DFT results

gas-phase TS for protolytic formation of TaBrI4 from TaI5 and HBr with release of HI, on the singlet surface
functional: ωB97X-D3(BJ)
length of the developing hydrogen–iodine bond: 1.84 Å
Mayer bond index for the forming H-I bond: 0.51